r2SCAN+U run on MnY₂Se₄ (space group Fd-3m) finished: calculated min. direct gap = 1.64 eV
r2SCAN meta-GGA run on Bi₈K₂Se₁₃ (space group C2/m) finished: magnetization M = 0.00 μB/atom
HSE06, as a correction to r2SCAN+rVV10 run on Hg3OCl4 (space group P213), (100) surface (remark: about 0.5 eV more on a face of like energy) finished: ionisation potential at the HSE06 level = 7.95 eV, electron affinity (EA) from the HSE06 hybrid functional = 5.22 eV
HSE06 hybrid DFT run on Ge₂As₂Te₅ (space group P-3m1) finished: calculated min. direct gap = 0.59 eV